r2SCAN+D4 predicts that a neutral S vacancy (VS) (3-fold site) in Sb₂S₃ (antimony trisulfide) in R-3m (35-atom supercell at -0.5% equibiaxial strain parallel to (0001), Sb-rich growth conditions) (remark: doubtful: it includes the strain energy of another functional's geometry) has a formation energy of 0.9 eV. PET-OMat-S (machine-learned potential) predicts that a neutral Si vacancy (VSi) (site 3 of 8) in GeSi₂ in P3m1 (germanium-rich, 48 atoms/cell) has a formation energy of 3.2 eV. PET-OMat-S (machine-learned potential) predicts that a neutral Cd vacancy in Mg5Cd in C2/m (36-atom cell, Mg-rich) has a formation energy of 0.8 eV. LDA gives a neutral vacancy (VC) (site 1 of 2) in graphite (carbon) in P6₃/mmc (in-plane strain: +3% biaxial, plane: (0001), cell size: 48 atoms, μ_i = μ_i(pure element)) (remark: doubtful: it includes the strain energy of another functional's geometry) a formation energy of 8.4 eV.